DFT results

- lattice diffusion of S in fcc Ir: RPBE (remark: the same calculation in r2SCAN missed its lab check) energy penalty for substitutional occupancy by S relative to its most stable state there 0.00 eV, energy of substitutional S paired with an Ir-site vacancy, relative to the lowest-energy S state there 0.80 eV